Simulation summary

| Formula | Space group | System | Method | Remark | Surface formation energy [J m⁻²] | experiment |
|---|---|---|---|---|---|---|
| cubic ZrN | - | (0 0 1) facet, 11.4 Å thick | DFT (PBEsol) | - | 1.59 | - |
| TiNbC<sub>2</sub> | R-3m | (10-10) facet, 3.6 Å thick | DFT (LDA) | doubtful: it includes the strain energy of another functional's geometry | 3.43 | - |
| ordered In<sub>0.5</sub>Ga<sub>0.5</sub>As | P3m1 | (11-20) facet, 8.4 Å thick | DFT (LDA) | doubtful: it includes the strain energy of another functional's geometry | 0.56 | - |
| PbSnO<sub>2</sub> | Imma | (1 1 0) facet, 5.9 Å thick | DFT (PBE) | - | 0.37 | - |
| SiC | P63/mmc | (10-10) surface, 5.0 Å film | DFT (PBE) | - | 2.58 | SiC (hexagonal, P63mc): mean surface energy 3 J/m² |
| TaW<sub>2</sub>N<sub>3</sub> | P-62m | (10-10) facet, 8.6 Å thick | DFT (PBEsol) | - | 2.23 | - |
| BaHfZn<sub>2</sub> | P4/mmm | (1 1 0) facet, 9.9 Å thick | DFT (PBE) | - | 0.63 | - |
| Nb2GaC | P63/mmc | (10-10) surface, 10.7 Å film | MACE-MPA-0 (machine-learned potential) | - | 2.32 | - |
| ordered PbSe<sub>0.5</sub>Te<sub>0.5</sub> | R-3m | (11-20) facet, 4.4 Å thick | DFT (PBEsol) | - | 0.27 | - |
| RhCo | P-6m2 | (11-20) surface, 5.3 Å film | DFT (PBE) | - | 2.33 | - |
| Te<sub>5</sub>Se | C2 | (1 0 0) facet, 5.9 Å thick | r²SCAN+rVV10 | doubtful: the cell's symmetry or starting geometry may have kept it from a lower structure | 0.52 | - |
| beta-cristobalite SiO<sub>2</sub> | I-42d | (1 1 0) facet, 10.7 Å thick | revPBE+D3(BJ) | doubtful: it includes the strain energy of another functional's geometry | 1.94 | SiO2 (amorphous): mean surface energy 0.259 J/m² (296 K, surface in air, HF solution calorimetry) |
| Li<sub>2</sub>MgTl | Fm-3m | (1 1 0) facet, 7.1 Å thick | PET-MAD-S 1.6 (machine-learned potential) | - | 0.66 | - |
| MgAg2Al | Fm-3m | (110) surface, 4.6 Å film | PET-MAD-S 1.6 (machine-learned potential) | - | 0.87 | - |
| Zn<sub>3</sub>S<sub>2</sub>Se | P3m1 | (11-20) facet, 5.8 Å thick | DFT (PBEsol) | - | 0.51 | - |
| double perovskite Ba<sub>2</sub>YTaO<sub>6</sub> | Fm-3m | (1 1 0) facet, 6.0 Å thick | SevenNet-l3i5 (machine-learned potential) | - | 1.16 | - |
| Al<sub>2</sub>CS | R3m | (11-20) facet, 10.4 Å thick | DFT (r2SCAN) | - | 1.29 | - |
| Al4GeO8 | C2/m | (001) surface, 15.2 Å film | AM05 | doubtful: it includes the strain energy of another functional's geometry | 1.83 | - |
| Fe<sub>5</sub>Ni | Cmmm | (1 0 0) facet, 8.1 Å thick | DFT (PBE) | - | 2.24 | - |
| Sc<sub>2</sub>AlN<sub>3</sub> | Cmc2<sub>1</sub> | (1 0 0) facet, 10.6 Å thick | PW91 | doubtful: it includes the strain energy of another functional's geometry | 1.40 | - |
| pyrite-type SiP<sub>2</sub> | Pa-3 | (0 0 1) facet, 11.4 Å thick | optB88-vdW | doubtful: it includes the strain energy of another functional's geometry | 0.69 | - |
| Ca2N | R-3m | (11-20) surface, 7.1 Å film | PET-OMat-S (machine-learned potential) | - | 0.64 | - |
| tetragonal LaVO<sub>4</sub> | - | (1 0 0) facet, 3.8 Å thick | DFT (PBEsol) | doubtful: it includes the strain energy of another functional's geometry | 0.52 | - |
| TiPtSi2 | Pmn21 | (100) surface, 8.0 Å film | DFT (PBEsol) | - | 1.30 | - |
| FeNiGe2 | Pmn21 | (010) surface, 10.9 Å film | PET-OMat-S (machine-learned potential) | - | 1.82 | - |
| ordered Zr<sub>0.5</sub>Ti<sub>0.5</sub>O<sub>2</sub> | C2/m | (1 1 0) facet, 3.6 Å thick | rigid-ion Morse (force field) | - | 1.49 | - |
| HfTaNbC<sub>3</sub> | Imm2 | (0 1 0) facet, 9.0 Å thick | r²SCAN+SOC | doubtful: it includes the strain energy of another functional's geometry | 1.61 | - |
| ZrNiSi<sub>2</sub> | Pmn2<sub>1</sub> | (1 0 0) facet, 3.8 Å thick | SevenNet-0 (machine-learned potential) | - | 1.24 | - |
| Al4P3As | Cm | (010) surface, 5.9 Å film | PBE+D3(BJ) | doubtful: it includes the strain energy of another functional's geometry | 1.20 | - |
| Fe<sub>3</sub>Ni<sub>2</sub> | C2/m | (1 1 0) facet, 3.8 Å thick | PET-OMat-S (machine-learned potential) | - | 2.47 | - |
| AgCuCl<sub>2</sub> | P3m1 | (11-20) facet, 7.9 Å thick | PET-MAD-S 1.6 (machine-learned potential) | - | 0.06 | - |
| TiCoSi | P-62m | (10-10) facet, 10.3 Å thick | CHGNet 0.3.0 (machine-learned potential) | - | 1.74 | - |